DFT results

## ZrPtGe [P-6m2]
TM results
density of states within about 0.2 eV of the Fermi energy: 0.372 states/eV per atom
Fermi-surface average of v$_F$: 5.443 10⁵ m/s
energy per atom referenced to the F$\bar{4}$3m structure: -40.07 meV/atom

## IrRh$_2$ [Immm, no. 71]
HSE06 results
density of states within about 0.2 eV of the Fermi energy: 0.789 states/eV per atom
Fermi-surface average of v$_F$: 6.026 10⁵ m/s